A two-dimensional (2D) nanosheet of titanium dichloride in R3m, No. 160 (3-layer) was studied in LDA (VWN), where its calculated direct band gap equals 1.048 eV.
Within PBEsol, GaGe2V5 in I4/mcm, No. 140 is found to have an elastic stiffness constant C33 of 319.5 GPa, an elastic stiffness constant C44 of 80.60 GPa, a VRH Poisson's ratio of 0.275, a longitudinal wave speed cL in a polycrystal of 6.631 km s⁻¹, a polycrystalline transverse sound velocity of 3.697 km s⁻¹ and a Debye temperature from elastic wave velocities of 515.9 K.
Within HSE06, Al4NiRh2Ru (110) in P4mm, No. 99 (8.4 Å thick layer) is found to have a work function φ of 4.85 eV.
Within rev-vdW-DF2, a two-dimensional (2D) nanosheet of tolbachite (copper(II) chloride) in C2/m, No. 12 (2-layer) is found to have a density of states within about 0.2 eV of the Fermi energy of 0.397 states/eV per atom, a spin polarisation in the vicinity of the Fermi level of -21.20 % and a largest atomic spin magnetic moment of 0.461 μ_B.
Within PBEsol, neutral antisite aluminum on the indium sublattice (Al_In) (site 2 of 2) in AlIn2N6Sc3 in Pmm2, No. 25 (48 atoms per supercell, pure elements as reference) is found to have a defect formation enthalpy ΔHf of -2.34 eV.
Within AM05, neutral antisite manganese on the iron sublattice (Mn_Fe) in FeMn3Sc2 in P6_3/mmc, No. 194 (36 atoms per supercell, pure elements as reference) (remark: doubtful: it includes the strain energy of another functional's geometry) is found to have a defect formation enthalpy ΔHf of 0.42 eV.
Within r2SCAN, neutral antisite cobalt on the manganese sublattice (Co_Mn) (next to 8 Mn) in Co3Mn4 in R-3, No. 148 (cobalt-rich, 28 atoms/cell) is found to have a defect formation enthalpy ΔHf of -1.13 eV.
Within r2SCAN, BaO3Pd (10-10) in P6_3mc, No. 186 (19.6 Å thick layer) is found to have an ionization potential of 4.00 eV.